According to GGA-PBEsol, La5AlS4 in I4/m has a B_0 of 75 GPa.

According to r2SCAN+rVV10, BaLa8 in I4/mmm has a B_0 of 21 GPa.